rhombohedral Ga3B2As5 (R3m, #160); M06-SX; calculated bandgap: 0.96 eV
orthorhombic TiMoSi (titanium molybdenum silicide) (Fmmm, #69); r2SCAN; near-Fermi-level density of states (DOS, window half-width ≈ 0.2 eV): 0.788 states/eV per atom; orientationally averaged unscreened plasma frequency: 3.578 eV; orientationally averaged ρλ figure of merit: 13.04 10⁻¹⁶ Ω m²
TiTaW2Si2 (Fmm2); r2SCAN; λ: 0.693; electron mean free path at 300 K: 2.672 nm
NiAs-type BeTe (P63/mmc, #194); rSCAN; formation energy: 0.08 eV/atom
orthorhombic K2Mg3SiP4 (C222, #21); PBEsol; speed of sound (shear waves, polycrystal): 2.583 km s⁻¹; Debye temperature Θ_D from the average sound velocity: 298.1 K
trigonal intermetallic In2Au2Sn (P-3m1, #164); PBEsol; volume: 23.2 Å3/atom
B2PAs (I-42d), +0.8% biaxial strain in the (100) plane; HSE06; calculated direct band gap: 2.088 eV
ZnCdAl3GaO8 (P-1); r2SCAN; formation energy: -2.42 eV/atom
hexagonal BaPdO3 (barium palladium oxide) (P6322, #182), keeping the CaPdO3 lattice; r2SCAN (remark: without LO-TO splitting); top zone-centre optical mode: 730 1/cm
Ca2MgY3Te3Se3 (Cm); HSE06; formation energy: -1.69 eV/atom
Ru2RhNiAl4 (Pmm2); PBEsol; resistivity ρ at 300 K: 5.5 micro-ohm cm
ZnCd2 (Fm-3m); r2SCAN; resistivity ρ at 300 K: 5.9 micro-ohm cm